First-principles data

Crystal  Space group  Method  Remark  Result
Na₂LiSb(111) slab  F-43m  r²SCAN+rVV10  may be polar  γ_surf 0.6 J m-2
Hf₆N₂Po  C222₁  r2SCAN  -  degree of elongation of the equilibrium particle shape 1.07; flatness of the crystal's equilibrium form 5.56; surface area fraction of the dominant form on the equilibrium crystal shape 76 %; mean surface energy of the equilibrium morphology 0.64 J m-2; E_form (5 nm NP) -0.785 eV atom⁻¹; Wulff shape sphericity Ψ 0.57
Y₄Pt₉Al₂₇(001) slab  C2/m  the study of adsorption in HSE06 (starting from r²SCAN's structures)  -  adsorption energy E_ads of CO calculated with the HSE06 hybrid functional -0.87 eV
As₄S₃  R3m  r²SCAN+rVV10  -  formation energy -0.1 eV atom⁻¹